Computed values

Task: estimate the PBEsol+SOC result for Mn substituting for Nb in tetragonal YNbO4 in I41/a (1 in 10).
Answer: total spin moment per cell 1.999 Bohr magnetons, largest atomic spin magnetic moment 1.594 Bohr magnetons and maximum absolute local orbital moment 0.028 Bohr magnetons

Task: estimate the DFT-r2SCAN result for a nitrogen atom occupying an oxygen lattice site (N_O) in BeO (beryllia) in Pm-3n, No. 223 (1 in 24).
Answer: total spin moment per cell 1 Bohr magnetons and largest atomic spin magnetic moment 0.508 Bohr magnetons

Task: estimate the LAK result for a nickel atom occupying a lithium lattice site (Ni_Li) in LiNbO2 (lithium niobite) in P6_3/mmc, No. 194 (1 in 8).
Answer: total spin moment per cell 1 Bohr magnetons and largest atomic spin magnetic moment 1.197 Bohr magnetons

Q: What does DFT-r2SCAN give for Lu2V2SeO7 in P1, No. 1 (close pair)?
A: The total spin moment per cell is 2 Bohr magnetons and the largest atomic spin magnetic moment is 0.766 Bohr magnetons.

Q: What does r²SCAN+D3(BJ) give for a neutral Cd vacancy (next to 3 S and 1 Se) in Cd5ZnS4Se2 in Pmm2 (24-atom cell) (remark: doubtful: the moment doesn't fit the electron count, so bands are partly filled on this k-mesh)?
A: The total spin moment per cell is 1.444 Bohr magnetons and the largest atomic spin magnetic moment is 0.262 Bohr magnetons.

Task: estimate the TASK result for a fluorine atom occupying an oxygen lattice site (F_O) (site 3 of 3) in Mg3Pb3P2TeO14 in P321, No. 150 (1 in 28).
Answer: total spin moment per cell 0.998 Bohr magnetons and largest atomic spin magnetic moment 0.241 Bohr magnetons

Task: estimate the AM05 result for an iodine atom occupying a selenium lattice site (I_Se) in Y2MnSe4 in I4_1/amd, No. 141 (1 in 16) (remark: doubtful: the moment doesn't fit the electron count, so bands are partly filled on this k-mesh).
Answer: total spin moment per cell 19.12 Bohr magnetons and largest atomic spin magnetic moment 4.388 Bohr magnetons

Task: estimate the MS0 result for a neutral Co-on-Al antisite in CoAl2TeO8 in Cmmm (24-atom cell).
Answer: total spin moment per cell 2 Bohr magnetons and largest atomic spin magnetic moment 0.575 Bohr magnetons

Q: What does DD-r²SCANH give for C substituting for N (site 2 of 8) in InAl7N8 in Pm (1 in 16)?
A: The total spin moment per cell is 1 Bohr magnetons and the largest atomic spin magnetic moment is 0.375 Bohr magnetons.

Q: What does DFT-PBEsol give for a neutral cadmium-site vacancy (V_Cd) in CdAl2SnO6 in R3, No. 146 (40-atom cell)?
A: The total spin moment per cell is 2 Bohr magnetons and the largest atomic spin magnetic moment is 0.270 Bohr magnetons.

Task: estimate the DFT (LDA) result for a neutral nitrogen self-interstitial (N_i) in Y2Sc5GaN8 in C222, No. 21 (32-atom cell) (remark: doubtful: the moment doesn't fit the electron count, so bands are partly filled on this k-mesh).
Answer: total spin moment per cell 0.846 Bohr magnetons and largest atomic spin magnetic moment 0.222 Bohr magnetons

Q: What does r²SCAN-L give for a rhenium atom occupying an indium lattice site (Re_In) in delafossite copper indium oxide in R-3m, No. 166 (1 in 7) (remark: doubtful: the moment doesn't fit the electron count, so bands are partly filled on this k-mesh)?
A: The total spin moment per cell is 2.889 Bohr magnetons and the largest atomic spin magnetic moment is 2.270 Bohr magnetons.

Task: estimate the DFT (LDA) result for a tellurium atom occupying a phosphorus lattice site (Te_P) in K3InP2 in C2/c, No. 15 (1 in 8) (remark: doubtful).
Answer: total spin moment per cell 0.260 Bohr magnetons and largest atomic spin magnetic moment 0.021 Bohr magnetons

Task: estimate the DFT (LDA) result for an arsenic atom occupying a tellurium lattice site (As_Te) (next to 1 In and 2 Sb) in a sheet of BiInSb2Te6 (1 in 12) (remark: doubtful).
Answer: total spin moment per cell 0.958 Bohr magnetons

Task: estimate the B3PW91 result for a tin atom occupying an arsenic lattice site (Sn_As) in Rb5AgAs2 in R-3m, No. 166 (1 in 8).
Answer: total spin moment per cell 1 Bohr magnetons and largest atomic spin magnetic moment 0.248 Bohr magnetons

Task: estimate the r²SCAN+D3(BJ)-ATM result for a platinum atom occupying a silicon lattice site (Pt_Si) in Ba3SiO5 (tribarium silicate) in I4/mcm, No. 140 (1 in 4).
Answer: total spin moment per cell 2 Bohr magnetons and largest atomic spin magnetic moment 0.665 Bohr magnetons